First-principles data

hexacoordinate site on the (100) face of ScF₃, ligand transfer F* + BCl3 → Cl* + BFCl2, which hands Cl to a top Sc atom (originally bonded to 6 F), 1.62 nm² cell; r2SCAN+rVV10 (remark: this method missed its lab check on barriers); Ea from the adsorbed state: 0.27 eV; transition-state energy vs. reactants at infinite separation: -0.99 eV; reverse barrier from the adsorbed products: 0.95 eV; overall activation energy with desorption included, taken as the largest climb from any state to a later one: 1.37 eV
amorphous In-Ga oxide (In:Ga = 1:5), O atom (bonded to 2 In and 1 Ga; to 1 In and 2 Ga without the defect; 3.42 Å from the defect) at an O vacancy (charge 0; the missing O was bonded to 3 Ga; nearest metals Ga at 1.5 Å, Ga at 1.5 Å, Ga at 3.4 Å, Ga at 3.7 Å and Ga at 3.7 Å); LAK on r2SCAN geometries (remark: such values missed their lab check; a learned potential made the glass; includes a lasting rearrangement of the glass; the sign means little, as η is near 1); C_Q(¹⁷O): -3.58 MHz
gas-phase reaction Mo(OH)₃F₃ + H₂O → Mo(OH)₄F₂ + HF; PW6B95-D3(BJ)//ωB97X-D3(BJ) (remark: the same calculation in ωB97M-V missed its lab check on activation energies); activation enthalpy ΔH‡ at 298 K for the singlet pathway from isolated reactants: 40.4 kJ mol⁻¹
InP(110) surface, no adsorbates or surface termination groups, reaction Ti(NMe2)4 → Ti(NMe2)3* + NMe2* (dissociative adsorption), 1.47 nm² cell; r2SCAN+rVV10; r(Ti-P), bond formed, in the product geometry: 2.56 Å; r(N-In), bond formed, in the product geometry: 2.10 Å
alpha-cristobalite SiO₂ (101) surface carrying 4.9 × 10¹⁴ single silanols/cm², band of the O-H stretch of weakly hydrogen-bonded OH bonded to Si (the lower in wavenumber of 2 such; 2 modes per cell) at the reacting site before the step O-H* + HfBr4 → O-HfBr3* + HBr, 1.6 nm² cell; rev-vdW-DF2 (remark: not checked against measurements); IR intensity per cell with the field normal to the surface: 34 km/mol
hydroxylated m-HfO₂(001) with 7.6 bridging OH/nm², band of the Hf-O stretch of OH bonded to two Hf (mixed with the antisymmetric Hf-O stretch of O bonded to three Hf; bend of OH bonded to two Hf; one mode per cell) at the reacting site before the step O-H* + (O)2HfCl2* → (O)3HfCl* + HCl (earlier: HfCl4 binds at O-H and loses Cl as HCl, then the grafted group loses Cl as HCl to another O-H; one surface proton had also moved), 1.1 nm² cell; PBEsol; average bond length for the stretching mode: 2.121 Å
gaseous SiH3(StBu), name: (tert-butanethiolato)silane; G0W0@ωB97X-D3(BJ)//ωB97X-D3(BJ) (remark: not checked against measurements); binding energy of occupied level 13, counted from the highest, with levels of like energy grouped: 21.9 eV; binding energy of occupied level 14, counted from the highest, with levels of like energy grouped: 22.6 eV; binding energy of occupied level 15, counted from the highest, with levels of like energy grouped: 26.0 eV
Li-B co-doped h-BN-like ZnO (8.33% Li, 8.33% B of cation sites), constrained to be planar, stress-free, one quasi-random Zn40Li4B4O48 cell; HSE06 on r2SCAN+rVV10 geometries (remark: not checked against measurements); total energy difference with respect to the wurtzite phase: 178.1 meV per formula unit
oxygen-vacancy–nitrogen complex near the interface of o-Hf₀.₅Zr₀.₅O₂(100) grown on a-Al₂O₃, 0.0 Å into the amorphous Al2O3 from interface 1; HISS (remark: one site in one model; a metastable level in HSE06; includes a wider rearrangement of the stack; the same calculation in HSE06 missed its lab check); trap energy above the o-Hf₀.₅Zr₀.₅O₂ valence band maximum, +4/+3 transition: 2.25 eV
an intermediate of the gas-phase ligand exchange WBr5 + AlH(CH3)2 → WHBr4 + Al(CH3)2Br, doublet, with both the old and the new bonds, off the path; ωB97X-V; length of the W–Br bond that is cleaved in the reaction: 2.76 Å; tungsten-bromine bond order from Mayer analysis for the bond that the reaction breaks: 0.50; length of the Al–H bond that is cleaved in the reaction: 1.84 Å; aluminum-hydrogen bond order from Mayer analysis for the bond that the reaction breaks: 0.24; tungsten–hydrogen distance for the bond that the reaction forms: 1.77 Å; Mayer bond index of the W-H bond that the reaction creates: 0.65
In dangling bond (back-bonded to two As and one O) near the HfO₂/In-terminated InAs(001) interface, 0.3 Å into the InAs from interface 1, the upper cation-terminated (001) face of InAs against HfO2, total charge 0, reaction: among the atoms of In• + HF, a step that breaks As-In and F-H and forms As-H; HSE06 (remark: one path at one site in one model; the start was held apart, and is no minimum; the path dips below its start; not checked against measurements); reaction energy: -0.37 eV
decomposition of SiH₂Cl₂* to SiHCl₂* + H* on Co/Si-terminated CoSi(100) preloaded with 1.9 (Cp)/nm², 1.56 nm² cell; harmonic transition-state theory on r2SCAN+rVV10//rev-vdW-DF2 (remark: the same calculation in rev-vdW-DF2 missed its lab check on clean surfaces' barriers; the slab's lower magnetic state isn't used); log10 of the rate constant of the forward reaction in s⁻¹ at 200 °C: 10.7; log10 of the rate constant of the forward reaction in s⁻¹ at 300 °C: 11.2; log10 of the rate constant of the forward reaction in s⁻¹ at 400 °C: 11.5; 300 °C reverse rate constant per site at unit coverages, log10(k/s⁻¹): 9.6; log₁₀ of the reaction probability per gas-surface collision at 300 °C, without blocking by the layer: 0.0
AlN, Zn on the Al site (Zn_Al), charge +1, spin 1, about Cs symmetry, nucleus: Al with 4 N at 1.87 to 1.93 Å, 1.93 Å from the atom with the most spin; r2SCAN on HSE06 geometries; ²⁷Al quadrupolar coupling constant: 6.13 MHz; site spin magnetisation (Voronoi-cell integration): 0.000 electrons
gaseous Mo(N(CH3)2)3(NH2NH); r2SCAN-D4//ωB97X-D3(BJ); singlet–triplet gap (ET − ES): 18.6 kJ mol⁻¹
MgO (space group Fm-3m), N on O's site next to interstitial H, charge +1, spin 1/2, about Cs symmetry, nucleus: N with 1 H at 1.02 Å and 6 Mg at 2.17 to 2.30 Å, part of the defect and with the most spin; HSE06; ¹⁴N Fermi contact hyperfine constant: 18.5 MHz; ¹⁴N anisotropic hyperfine constant b (A∥ = a + 2b): 35.7 MHz; e²Qq/h (¹⁴N): -5.53 MHz; asymmetry of the EFG tensor: 0.77; site spin magnetisation (Voronoi-cell integration): 0.690 electrons; integrated s spin density inside the atomic PAW sphere: 0.016 electrons
B atom adsorbed on Rh(111) at a B precoverage of 23.5 nm⁻², 1.57 nm² cell; rev-vdW-DF2 (remark: this method missed its lab check on clean surfaces; the surface itself rearranges; the layer has a lower arrangement that the search missed; the search may have missed a lower arrangement of the layer); formation energy relative to BH₃(g) and H₂(g): -1.53 eV